Within DFT (PBEsol), InGaAl2S6 (space group R3) is found to have a directional harmonic mean hole mass ⟨1/mh*⟩⁻¹ of 0.630 m0, a Hill shear modulus of 42.67 GPa, a Hill Young's modulus EH of 111.3 GPa, a max. Γ phonon freq. (computed cell) of 380.9 cm-1, a mixing energy relative to InAlS3 and GaAlS3 in the R3c structure of 3.729 meV per atom and a Hill-averaged Poisson ratio of 0.305.
Within DFT-LDA, SrGeF6 (space group R-3m) is found to have a directional harmonic mean hole mass ⟨1/mh*⟩⁻¹ of 2.817 m0.
Within r²SCAN+D3(BJ), Bi2Sb4S3Te6 (space group Cm) is found to have a directional harmonic mean hole mass ⟨1/mh*⟩⁻¹ of 0.366 m0.
Ge4Se7O (space group P1) was studied in DFT (PBEsol), where its directional harmonic mean hole mass ⟨1/mh*⟩⁻¹ equals 0.525 m0 and its mixing energy relative to GeO2 and GeSe2 in the P41212 structure equals 37.34 meV per atom.
NaAg3ZrSe4 (space group P-43m) was studied in r²SCAN+rVV10, where its directional harmonic mean hole mass ⟨1/mh*⟩⁻¹ equals 0.639 m0.
Within hybrid DFT (HSE06), Zn3Sb2O6 (space group P21/c) (remark: doubtful) is found to have a directional harmonic mean hole mass ⟨1/mh*⟩⁻¹ of 2.361 m0.
CaPbMo2O8 (space group I-4) was studied in DFT (r2SCAN), where its directional harmonic mean hole mass ⟨1/mh*⟩⁻¹ equals 1.865 m0, its Hill shear modulus equals 33.59 GPa, its Hill Young's modulus EH equals 88.29 GPa, its mixing energy relative to CaMoO4 and PbMoO4 in the I41/a structure equals 10.12 meV per atom, its Hill-averaged Poisson ratio equals 0.314 and its longitudinal sound velocity vl (polycrystalline) equals 4.707 km/s.
Within DFT (r2SCAN), Lu4SO7 (space group Cm) (remark: doubtful) is found to have a directional harmonic mean hole mass ⟨1/mh*⟩⁻¹ of 2.540 m0.
Within DFT (PBEsol), K5Li3O4 (space group P-43m) (remark: doubtful) is found to have a directional harmonic mean hole mass ⟨1/mh*⟩⁻¹ of 6.631 m0.
Within r²SCAN+D3(BJ), UO2F2 (space group R-3m) is found to have a directional harmonic mean hole mass ⟨1/mh*⟩⁻¹ of 4.095 m0.
Within optB88-vdW, CsRbBr2F2 (space group I4mm) is found to have a directional harmonic mean hole mass ⟨1/mh*⟩⁻¹ of 2.592 m0.
Within EV93, Ga2MnWO8 (space group Cmmm) (remark: doubtful) is found to have a directional harmonic mean hole mass ⟨1/mh*⟩⁻¹ of 2.674 m0.